Relaxed structures from a DFT study of an O vacancy near the interface of SiO2 on the polar faces of Al0.25Ga0.75N

They can include metastable forms and reference structures, such as a clean host or a free molecule. Learned potentials proposed many of the starting structures, and made any amorphous part.

A reaction's end (Al20Ga59H8N75O73Si33), relaxed in r2SCAN:
268
Lattice="11.4786 0 0 -0.4415 11.4701 0 0.8757 -0.6175 24.9292" pbc="T T T"
N 2.277 8.854 0.409
N 8.517 7.214 0.495
N 4.618 11.07 0.598
N 9.428 4.183 0.686
N 6.26 4.922 0.747
N 3.314 5.786 0.742
N 0.173 6.478 0.726
N 5.433 7.938 0.731
N 1.055 3.427 0.846
N 7.797 10.343 0.829
N 1.895 0.448 0.866
N 10.386 1.156 0.924
N 7.238 1.919 0.85
N 10.768 9.607 0.851
N 4.159 2.73 0.957
Ga 8.049 5.435 1.249
Ga 10.306 7.75 1.241
Ga 4.102 9.3 1.207
Ga 6.799 0.101 1.337
Ga 3.761 0.881 1.317
Ga 11.172 4.729 1.342
Ga 1.926 7.058 1.283
Ga 7.218 8.536 1.307
Al 1.064 10.098 1.298
Ga 9.024 2.417 1.397
Ga 2.814 4.023 1.402
Al 5.041 6.196 1.414
Al 9.49 10.883 1.438
Al 0.604 1.687 1.461
Ga 5.936 3.2 1.492
N 8.051 5.474 3.244
N 10.287 7.751 3.221
N 4.111 9.247 3.224
N 1.115 10.011 3.206
N 6.786 0.11 3.292
N 3.739 0.882 3.287
N 0.637 1.671 3.323
N 8.986 2.429 3.344
N 2.821 4.026 3.349
N 11.184 4.716 3.289
N 5.024 6.235 3.308
N 1.981 7.043 3.272
N 7.173 8.511 3.264
N 9.454 10.822 3.311
N 5.928 3.229 3.41
Ga 1.963 0.358 3.881
Ga 10.335 1.15 3.931
Ga 4.136 2.684 3.938
Ga 1.049 3.464 3.944
Ga 9.405 4.234 3.923
Al 6.338 4.996 3.929
Al 3.273 5.772 3.914
Ga 0.174 6.508 3.88
Ga 8.526 7.248 3.895
Al 5.436 8.012 3.868
Al 2.393 8.786 3.893
Ga 10.791 9.529 3.868
Ga 7.671 10.297 3.917
Ga 4.584 11.042 3.912
Ga 7.222 1.893 3.963
N 1.949 0.363 5.826
N 6.34 4.992 5.825
N 3.242 5.778 5.819
N 5.426 8.049 5.784
N 2.414 8.762 5.82
N 10.787 9.536 5.817
N 10.331 1.134 5.867
N 7.203 1.857 5.902
N 4.127 2.672 5.883
N 1.008 3.466 5.878
N 9.454 4.234 5.874
N 0.196 6.473 5.857
N 8.536 7.267 5.853
N 7.634 10.331 5.877
N 4.61 11.029 5.884
Al 1.937 7.004 6.426
Al 6.776 0.107 6.484
Ga 3.712 0.863 6.476
Ga 0.628 1.645 6.473
Ga 8.992 2.418 6.457
Ga 5.91 3.205 6.489
Ga 2.793 3.979 6.457
Al 11.195 4.717 6.455
Ga 8.094 5.483 6.52
Ga 5.023 6.267 6.502
Ga 10.315 7.764 6.462
Ga 7.187 8.527 6.498
Al 4.153 9.277 6.454
Ga 1.068 10.055 6.46
Ga 9.442 10.802 6.45
N 11.195 4.684 8.342
N 1.939 6.978 8.331
N 6.771 0.122 8.383
N 3.683 0.902 8.435
N 0.662 1.594 8.419
N 8.988 2.4 8.379
N 5.877 3.241 8.446
N 2.822 3.934 8.395
N 10.289 7.787 8.413
N 4.19 9.248 8.37
N 1.078 10.113 8.428
N 9.45 10.784 8.39
N 8.048 5.459 8.475
N 5.072 6.261 8.502
N 7.145 8.496 8.468
Al 4.128 2.69 8.943
Ga 0.129 6.478 8.948
Ga 2.392 8.777 8.919
Ga 10.321 1.119 8.976
Ga 7.219 1.922 9.026
Ga 1.043 3.407 9.039
Ga 9.428 4.18 9.021
Ga 3.286 5.7 9.032
Ga 7.669 10.297 9.004
Ga 4.571 11.059 9.03
Al 1.97 0.387 9.053
Al 6.331 4.965 9.134
Ga 8.527 7.255 9.109
Ga 10.789 9.553 9.077
Al 5.433 8.022 9.153
N 4.096 2.738 10.781
N 10.311 1.13 10.883
N 9.443 4.112 10.933
N 0.164 6.498 10.877
N 2.371 8.7 10.858
N 7.702 10.299 10.925
N 2.003 0.403 11.008
N 7.264 1.922 10.981
N 1.002 3.319 10.986
N 3.213 5.733 11.022
N 4.541 11.031 11.018
N 6.324 4.94 11.099
N 8.548 7.25 11.053
N 10.837 9.587 11.08
Al 1.887 6.966 11.187
N 5.352 8.085 11.151
Ga 6.8 0.12 11.528
Ga 3.818 1.012 11.523
Ga 11.208 4.681 11.524
Ga 9.442 10.841 11.534
Al 0.559 1.55 11.57
Al 9.029 2.378 11.561
Ga 5.828 3.088 11.575
Ga 1.187 10.063 11.571
Ga 2.758 3.901 11.652
Ga 8.169 5.413 11.663
Ga 7.228 8.546 11.688
Al 3.955 9.345 11.662
Ga 4.983 6.221 11.803
Ga 10.342 7.75 11.75
O 5.063 1.935 13.023
O 2.694 9.746 13.118
O 11.715 0.964 13.189
H 2.809 3.789 13.171
O 6.94 -0.072 13.301
O 9.306 2.131 13.256
O 11.381 5.123 13.273
H 10.547 7.859 13.265
O 8.681 5.23 13.384
O 7.53 8.908 13.461
O 4.982 6.019 13.633
O 9.088 11.033 13.741
Si 10.293 1.077 13.962
Si 7.505 10.403 14.044
Si 10.072 5.216 14.194
Si 5.187 2.216 14.637
O 3.234 7.656 14.612
Si 2.998 9.246 14.682
O 6.365 3.358 14.767
O 4.405 9.97 14.943
Si 4.112 6.326 14.954
O 3.705 2.665 15.114
O 10.143 3.988 15.241
O 2.978 5.188 15.23
O 10.073 6.533 15.177
O 10.608 1.439 15.505
O 5.571 0.963 15.575
O 6.928 10.461 15.569
O 1.136 3.208 15.702
Si 2.677 3.702 15.801
O 1.869 9.518 15.811
O 7.725 5.554 15.888
Si 5.375 10.866 15.876
Si 11.047 2.93 16.027
Si 7.106 4.032 16.055
O 4.996 6.549 16.343
Si 8.921 6.636 16.287
O 8.606 8.232 16.531
O 10.893 9.63 16.641
O 8.117 2.972 16.74
O 5.903 4.23 17.132
Si 0.942 9.357 17.149
O 3.011 3.723 17.363
Si 9.447 9.361 17.354
O 4.911 10.493 17.374
O 10.598 3.028 17.594
O 8.584 10.709 17.647
Si 5.565 5.723 17.651
O 9.439 6.137 17.742
O 1.035 7.889 17.885
Si 9.039 2.932 18.086
O 1.425 10.492 18.226
O 6.89 6.255 18.477
Si 3.104 4.54 18.726
O 4.378 5.568 18.747
O 9.862 8.876 18.849
O 8.838 1.554 18.887
O 1.793 5.472 18.904
Si 8.403 5.75 18.928
Si 4.92 10.935 18.93
Si 8.45 -0.001 18.984
O 4.462 0.809 19.099
O 8.541 4.135 19.071
O 6.88 -0.133 19.223
Si 1.351 6.997 19.23
Si 1.678 -0.437 19.76
O 3.35 3.368 19.795
O 4.443 9.646 19.83
O 2.617 7.709 19.941
O 2.116 1.098 20.014
Si 3.593 1.793 20.077
Si 9.951 9.809 20.185
O 11.173 10.853 20.16
O 8.889 6.484 20.279
O 11.568 6.828 20.254
O 8.649 10.742 20.287
H 5.117 6.07 20.575
Si 3.231 8.99 20.71
O 2.099 10.137 20.788
H 5.994 7.285 20.876
Si 10.184 7.091 21.055
O 5.689 6.454 21.252
O 10.071 8.686 21.318
O 4.413 1.875 21.457
O 5.735 -0.3 22.15
O 3.528 8.47 22.233
Si 5.295 1.175 22.601
O 10.091 6.444 22.564
O 2.931 5.368 23.246
O 5.935 8.505 23.232
O 6.506 1.987 23.309
O 5.31 4.207 23.271
O 11.587 4.308 23.327
O 1.262 7.528 23.346
O 10.262 1.961 23.359
O 8.833 4.124 23.386
O 1.562 0.951 23.513
O 7.424 6.216 23.453
O 8.693 8.337 23.535
Ga 5.975 10.27 23.549
O 7.704 10.848 23.539
Si 2.565 8.437 23.553
O 2.075 9.982 23.601
O 10.316 10.382 23.582
Ga 7.035 3.793 23.694
Ga 1.193 5.717 23.694
Si 8.956 6.757 23.688
O 4.144 0.785 23.754
Si 10.27 3.502 23.795
Ga 11.298 0.609 23.876
Si 4.402 5.376 23.864
Si 6.043 7.061 23.863
Si 2.752 0.038 24.042
Si 8.858 9.859 23.983
H 8.06 1.291 24.753
H 1.928 2.766 24.75
H 11.589 9.047 24.756
H 5.112 2.163 24.872

A reaction's end (Al20Ga59H8N75O73Si33), relaxed in r2SCAN:
268
Lattice="11.4786 0 0 -0.4415 11.4701 0 0.8757 -0.6175 24.9292" pbc="T T T"
N 2.275 8.85 0.409
N 8.509 7.199 0.494
N 4.609 11.063 0.594
N 9.44 4.176 0.706
N 6.255 4.932 0.716
N 0.166 6.483 0.74
N 5.434 7.93 0.748
N 1.892 0.449 0.849
N 7.238 1.914 0.841
N 1.053 3.427 0.846
N 3.299 5.796 0.778
N 10.764 9.606 0.847
N 7.789 10.334 0.823
N 10.377 1.151 0.919
N 4.152 2.727 0.948
Ga 8.033 5.42 1.237
Ga 10.294 7.749 1.246
Ga 4.093 9.298 1.216
Ga 6.794 0.099 1.329
Ga 3.757 0.882 1.314
Ga 1.914 7.067 1.302
Ga 7.225 8.526 1.31
Al 1.061 10.099 1.292
Ga 9.019 2.413 1.402
Ga 5.935 3.215 1.449
Ga 2.812 4.017 1.408
Ga 11.177 4.731 1.356
Al 5.047 6.178 1.424
Al 9.482 10.879 1.431
Al 0.598 1.685 1.452
N 8.049 5.47 3.245
N 10.281 7.75 3.225
N 4.107 9.244 3.227
N 1.113 10.012 3.202
N 6.782 0.106 3.286
N 3.735 0.879 3.283
N 0.633 1.668 3.316
N 8.983 2.425 3.346
N 11.185 4.715 3.3
N 5.021 6.231 3.316
N 1.975 7.045 3.285
N 7.171 8.507 3.265
N 9.45 10.819 3.306
N 5.925 3.227 3.387
N 2.818 4.023 3.354
Ga 1.96 0.358 3.878
Ga 10.332 1.147 3.928
Ga 4.14 2.684 3.93
Ga 1.047 3.459 3.946
Ga 9.402 4.231 3.923
Al 6.338 4.988 3.924
Al 3.27 5.771 3.916
Ga 0.168 6.508 3.888
Ga 8.521 7.241 3.896
Al 5.434 8.008 3.869
Al 2.389 8.787 3.897
Ga 10.787 9.529 3.865
Ga 7.667 10.295 3.914
Ga 4.582 11.041 3.909
Ga 7.214 1.894 3.953
N 1.947 0.362 5.824
N 6.338 4.987 5.823
N 3.239 5.776 5.822
N 5.424 8.047 5.785
N 2.412 8.762 5.823
N 10.784 9.534 5.816
N 10.329 1.132 5.865
N 7.2 1.855 5.896
N 4.127 2.67 5.878
N 1.006 3.463 5.881
N 9.453 4.231 5.875
N 0.193 6.472 5.863
N 8.533 7.264 5.854
N 7.632 10.329 5.875
N 4.608 11.027 5.882
Al 1.935 7.002 6.428
Ga 9.439 10.801 6.448
Al 6.774 0.106 6.48
Ga 3.711 0.862 6.473
Ga 0.626 1.643 6.473
Ga 8.988 2.416 6.453
Ga 5.909 3.202 6.487
Ga 2.793 3.976 6.456
Al 11.193 4.714 6.455
Ga 8.091 5.479 6.519
Ga 5.022 6.264 6.5
Ga 10.312 7.763 6.462
Ga 7.185 8.525 6.497
Al 4.152 9.276 6.454
Ga 1.065 10.055 6.459
N 11.194 4.682 8.343
N 1.939 6.976 8.333
N 6.77 0.121 8.381
N 3.682 0.901 8.434
N 0.66 1.592 8.42
N 8.986 2.398 8.377
N 5.876 3.239 8.447
N 2.822 3.932 8.395
N 10.288 7.786 8.413
N 4.189 9.247 8.37
N 1.077 10.112 8.428
N 9.448 10.783 8.389
N 8.046 5.457 8.476
N 5.072 6.26 8.502
N 7.144 8.494 8.468
Al 4.127 2.689 8.944
Ga 0.127 6.477 8.947
Ga 2.392 8.776 8.918
Ga 10.32 1.118 8.975
Ga 7.218 1.921 9.024
Ga 1.043 3.406 9.038
Ga 9.427 4.178 9.02
Ga 3.286 5.698 9.032
Ga 7.667 10.296 9.001
Ga 4.57 11.057 9.028
Al 1.968 0.386 9.05
Al 6.33 4.963 9.135
Ga 8.525 7.253 9.107
Ga 10.787 9.551 9.074
Al 5.432 8.02 9.153
N 4.096 2.736 10.784
N 10.311 1.13 10.883
N 9.443 4.111 10.934
N 0.164 6.497 10.876
N 2.371 8.7 10.856
N 7.701 10.298 10.922
N 2.001 0.401 11.007
N 7.264 1.921 10.98
N 1.003 3.319 10.987
N 3.213 5.732 11.023
N 4.541 11.03 11.019
N 6.323 4.939 11.102
N 8.548 7.248 11.052
N 10.835 9.586 11.078
Al 1.887 6.965 11.182
N 5.352 8.085 11.152
Ga 6.8 0.119 11.525
Ga 3.817 1.01 11.518
Ga 11.208 4.68 11.523
Ga 9.441 10.839 11.529
Al 0.56 1.551 11.568
Al 9.029 2.378 11.56
Ga 5.829 3.087 11.577
Ga 1.185 10.06 11.566
Ga 2.758 3.902 11.655
Ga 8.169 5.412 11.664
Ga 10.341 7.748 11.748
Ga 7.228 8.544 11.685
Al 3.954 9.343 11.664
Ga 4.982 6.221 11.807
O 5.074 1.942 13.028
O 2.699 9.735 13.121
O 11.72 0.972 13.189
H 2.81 3.793 13.174
O 6.946 -0.074 13.298
O 9.307 2.135 13.256
O 11.38 5.122 13.273
H 10.548 7.858 13.263
O 8.681 5.23 13.387
O 7.542 8.907 13.456
O 4.98 6.033 13.64
O 9.096 11.036 13.736
Si 10.296 1.081 13.958
Si 7.514 10.402 14.037
Si 10.073 5.22 14.194
Si 5.197 2.22 14.642
O 3.237 7.661 14.646
Si 3.003 9.251 14.69
O 6.369 3.369 14.778
O 4.411 9.981 14.939
Si 4.124 6.333 14.972
O 3.714 2.662 15.122
O 10.147 3.998 15.249
O 10.073 6.54 15.175
O 2.999 5.187 15.255
O 10.609 1.444 15.503
O 5.592 0.968 15.578
O 6.943 10.46 15.563
O 1.143 3.212 15.693
Si 2.687 3.699 15.812
O 1.873 9.54 15.816
O 7.724 5.569 15.89
Si 5.391 10.868 15.868
Si 11.056 2.934 16.02
Si 7.105 4.05 16.062
Si 8.924 6.644 16.286
O 5.02 6.558 16.352
O 8.615 8.238 16.545
O 10.894 9.651 16.648
O 8.125 2.997 16.752
O 5.911 4.238 17.15
Si 0.945 9.37 17.153
O 3 3.699 17.378
Si 9.452 9.376 17.362
O 4.94 10.486 17.367
O 10.611 3.025 17.594
Si 5.561 5.731 17.673
O 9.442 6.127 17.737
O 8.581 10.722 17.654
O 1.027 7.892 17.872
Si 9.056 2.935 18.083
O 1.426 10.497 18.241
O 6.894 6.242 18.507
Si 3.102 4.543 18.728
O 4.364 5.569 18.74
O 8.83 1.571 18.901
O 1.779 5.463 18.894
Si 8.413 5.765 18.932
O 9.868 8.895 18.857
Si 4.923 10.937 18.919
Si 8.447 0.007 18.992
O 4.461 0.816 19.054
O 8.565 4.135 19.1
O 6.877 -0.112 19.238
Si 1.356 6.997 19.213
Si 1.689 -0.447 19.782
O 3.357 3.367 19.802
O 4.431 9.664 19.823
O 2.634 7.703 19.898
O 2.157 1.077 20.068
Si 3.624 1.792 20.063
Si 9.956 9.825 20.196
O 11.176 10.872 20.173
O 8.909 6.483 20.283
O 11.579 6.847 20.25
O 8.654 10.761 20.294
Si 3.238 8.969 20.695
H 7.644 3.737 20.811
O 2.084 10.095 20.798
H 6.107 3.698 21.143
Si 10.2 7.105 21.058
O 10.073 8.698 21.324
O 4.546 1.906 21.389
O 6.961 4.057 21.423
O 5.684 -0.338 22.172
O 3.524 8.41 22.208
Si 5.304 1.159 22.605
O 10.11 6.444 22.56
O 5.892 8.466 23.237
O 6.525 1.947 23.312
O 11.627 4.296 23.348
O 2.925 5.436 23.273
O 10.244 1.979 23.361
O 5.219 4.127 23.37
O 8.89 4.206 23.44
O 7.398 6.204 23.414
O 1.239 7.554 23.357
O 1.528 0.928 23.502
Ga 7.042 3.808 23.49
O 8.683 8.298 23.541
Si 2.573 8.428 23.541
Ga 5.96 10.234 23.55
O 7.687 10.804 23.516
O 2.134 9.986 23.575
O 10.296 10.374 23.574
O 4.097 0.851 23.709
Ga 1.18 5.743 23.711
Si 8.951 6.708 23.68
Si 10.299 3.513 23.825
Ga 11.264 0.605 23.873
Si 4.38 5.358 23.916
Si 6.048 7.049 23.912
Si 2.743 0.046 24.025
Si 8.845 9.826 23.974
H 8.061 1.294 24.744
H 1.924 2.778 24.751
H 11.587 9.034 24.752
H 5.093 2.18 24.863

A reaction's end (Al20Ga59H8N75O73Si33), relaxed in r2SCAN:
268
Lattice="11.4786 0 0 -0.4415 11.4701 0 0.8757 -0.6175 24.9292" pbc="T T T"
N 8.578 7.195 0.521
N 2.338 8.742 0.477
N 4.622 11.021 0.594
N 9.372 4.126 0.665
N 6.214 4.9 0.699
N 3.279 5.722 0.662
N 0.156 6.394 0.736
N 5.585 7.984 0.84
N 1.888 0.378 0.877
N 10.392 1.117 0.934
N 7.215 1.887 0.854
N 4.125 2.679 0.932
N 1.025 3.358 0.859
N 10.771 9.54 0.869
N 7.823 10.345 0.873
Ga 8.022 5.399 1.23
Ga 4.112 9.267 1.246
Al 1.089 10.013 1.246
Ga 3.746 0.825 1.305
Ga 11.134 4.653 1.347
Al 5.016 6.185 1.346
Ga 1.91 6.99 1.3
Ga 10.347 7.691 1.282
Ga 6.787 0.07 1.355
Ga 9.01 2.364 1.399
Ga 2.778 3.964 1.407
Ga 7.339 8.544 1.415
Al 0.614 1.624 1.466
Ga 5.905 3.17 1.47
Al 9.525 10.848 1.463
N 8.04 5.443 3.229
N 4.124 9.209 3.245
N 1.124 9.96 3.196
N 6.788 0.074 3.308
N 3.743 0.84 3.282
N 0.644 1.626 3.329
N 8.982 2.387 3.346
N 2.82 3.989 3.346
N 11.17 4.665 3.294
N 5.011 6.208 3.264
N 1.984 6.986 3.278
N 10.302 7.705 3.251
N 7.212 8.485 3.332
N 9.471 10.785 3.332
N 5.919 3.2 3.39
Ga 1.966 0.303 3.874
Ga 10.342 1.117 3.941
Ga 4.133 2.643 3.934
Ga 1.044 3.419 3.946
Ga 9.391 4.193 3.925
Al 6.325 4.968 3.911
Al 3.279 5.732 3.915
Ga 0.179 6.453 3.894
Ga 8.547 7.199 3.927
Al 5.449 7.974 3.87
Al 2.397 8.741 3.891
Ga 10.813 9.491 3.879
Ga 4.587 11.008 3.925
Ga 7.215 1.866 3.963
Ga 7.689 10.283 3.953
N 1.953 0.327 5.825
N 6.339 4.964 5.812
N 3.249 5.742 5.818
N 5.433 8.013 5.787
N 2.419 8.724 5.821
N 10.792 9.502 5.829
N 10.333 1.106 5.875
N 7.2 1.831 5.903
N 4.127 2.64 5.879
N 1.009 3.433 5.88
N 9.45 4.203 5.875
N 0.201 6.434 5.866
N 8.543 7.228 5.874
N 7.64 10.308 5.902
N 4.613 10.998 5.893
Al 1.943 6.968 6.429
Al 6.777 0.083 6.495
Ga 3.712 0.832 6.479
Ga 0.633 1.612 6.476
Ga 8.991 2.388 6.463
Ga 5.908 3.18 6.489
Ga 2.794 3.947 6.46
Al 11.194 4.681 6.461
Ga 8.091 5.447 6.53
Ga 5.027 6.236 6.508
Ga 10.324 7.731 6.474
Ga 7.192 8.496 6.505
Al 4.157 9.243 6.455
Ga 1.075 10.021 6.464
Ga 9.452 10.773 6.465
N 11.194 4.655 8.347
N 1.943 6.948 8.332
N 6.772 0.101 8.392
N 3.684 0.878 8.438
N 0.663 1.569 8.423
N 8.988 2.376 8.384
N 5.876 3.221 8.448
N 2.822 3.909 8.397
N 10.293 7.761 8.422
N 4.194 9.222 8.371
N 1.082 10.086 8.43
N 9.456 10.759 8.401
N 8.046 5.432 8.483
N 5.075 6.237 8.505
N 7.148 8.472 8.473
Al 4.128 2.667 8.947
Ga 2.395 8.749 8.919
Ga 10.323 1.096 8.983
Ga 7.219 1.903 9.032
Ga 1.044 3.381 9.047
Ga 9.428 4.155 9.033
Ga 3.289 5.674 9.038
Ga 0.131 6.45 8.951
Ga 7.673 10.274 9.009
Ga 4.572 11.034 9.031
Al 1.969 0.36 9.055
Al 6.331 4.942 9.146
Ga 8.529 7.231 9.114
Ga 10.795 9.528 9.087
Al 5.436 7.999 9.157
N 4.096 2.72 10.785
N 10.311 1.114 10.89
N 9.444 4.096 10.945
N 0.165 6.478 10.877
N 2.373 8.677 10.852
N 7.705 10.284 10.929
N 1.998 0.38 11.007
N 7.265 1.91 10.983
N 1.004 3.301 10.996
N 3.216 5.713 11.027
N 4.541 11.016 11.024
N 6.323 4.927 11.112
N 8.549 7.235 11.057
N 10.841 9.569 11.088
Al 1.888 6.945 11.186
N 5.354 8.072 11.152
Ga 6.804 0.107 11.525
Ga 3.809 0.992 11.504
Ga 11.209 4.665 11.536
Ga 9.446 10.824 11.541
Al 0.56 1.53 11.575
Al 9.03 2.361 11.57
Ga 5.829 3.076 11.589
Ga 1.192 10.039 11.586
Ga 2.76 3.884 11.665
Ga 8.171 5.401 11.675
Ga 7.23 8.532 11.693
Al 3.953 9.325 11.655
Ga 4.982 6.212 11.816
Ga 10.344 7.731 11.754
O 5.084 1.99 13.044
O 2.657 9.731 13.099
O 11.719 0.944 13.194
H 2.812 3.787 13.185
O 6.949 -0.068 13.297
O 9.316 2.126 13.264
O 11.39 5.138 13.276
H 10.55 7.848 13.267
O 8.694 5.253 13.396
O 7.532 8.906 13.462
O 4.97 6.068 13.649
O 9.09 11.03 13.765
Si 10.302 1.074 13.976
Si 7.503 10.401 14.047
Si 10.085 5.238 14.204
Si 5.212 2.29 14.651
O 3.26 7.717 14.683
Si 2.978 9.298 14.681
O 6.38 3.439 14.784
O 4.361 10.087 14.885
Si 4.134 6.375 14.994
O 3.736 2.722 15.159
O 10.159 4.004 15.241
O 10.092 6.555 15.189
O 2.999 5.238 15.279
O 10.635 1.459 15.51
O 5.636 1.038 15.567
O 6.899 10.457 15.561
O 1.161 3.242 15.71
Si 2.696 3.75 15.847
O 1.835 9.598 15.786
Si 5.361 10.931 15.837
O 7.747 5.594 15.912
Si 11.072 2.954 16.027
Si 7.12 4.081 16.086
Si 8.938 6.677 16.298
O 5.043 6.592 16.363
O 8.594 8.27 16.512
O 10.851 9.689 16.612
O 8.134 3.013 16.755
Si 0.902 9.429 17.118
O 5.925 4.277 17.172
Si 9.413 9.414 17.335
O 4.845 10.586 17.322
O 2.994 3.767 17.418
O 10.626 3.064 17.594
O 8.543 10.759 17.624
Si 5.586 5.772 17.691
O 9.46 6.206 17.761
O 1.018 7.957 17.838
Si 9.069 2.974 18.092
O 1.351 10.567 18.204
O 6.914 6.289 18.524
Si 3.113 4.626 18.761
O 4.383 5.64 18.758
O 9.827 8.931 18.831
Si 5.299 -0.37 18.853
O 8.88 1.596 18.894
O 1.81 5.576 18.92
Si 8.432 5.794 18.946
Si 8.405 0.064 18.952
O 4.408 0.981 19.018
O 6.823 0.032 19.132
O 8.584 4.18 19.077
Si 1.353 7.103 19.2
Si 1.572 -0.321 19.716
O 4.347 9.853 19.768
O 2.021 1.219 19.908
O 3.336 3.474 19.868
O 2.582 7.872 19.912
Si 3.51 1.875 20.051
O 11.066 10.955 20.118
O 11.57 6.944 20.221
Si 9.875 9.872 20.163
O 8.916 6.501 20.316
O 8.539 10.758 20.258
Si 3.163 9.186 20.654
O 1.994 10.292 20.78
Si 10.205 7.17 21.043
O 10.018 8.76 21.308
O 4.26 1.776 21.474
O 5.828 -0.307 22.087
O 3.543 8.72 22.154
H 4.372 6.912 22.474
Si 5.206 1.087 22.57
O 10.206 6.542 22.57
O 5.257 4.344 23.057
O 3.733 6.595 23.128
O 11.349 4.288 23.245
O 5.928 8.441 23.247
O 6.305 1.996 23.337
O 8.69 3.918 23.312
O 1.351 7.304 23.314
O 10.229 1.844 23.375
O 7.621 6.21 23.433
O 1.585 0.75 23.452
O 2.576 4.402 23.507
Si 2.705 8.177 23.508
Ga 5.96 10.248 23.528
O 8.66 8.346 23.596
O 10.323 10.33 23.607
O 7.69 10.831 23.585
O 4.144 0.531 23.73
Ga 6.907 3.762 23.661
Ga 1.104 5.517 23.695
Si 9.115 6.805 23.72
Si 10.139 3.392 23.767
Si 4.017 5.022 23.786
O 2.052 9.715 23.778
Ga 11.329 0.552 23.887
Si 2.733 -0.179 24.04
Si 6.443 7.179 24.035
Si 8.863 9.873 24.035
H 5.487 6.14 24.085
H 8.06 1.246 24.758
H 5.102 2.084 24.845
H 1.946 2.776 24.763
H 11.601 8.978 24.774
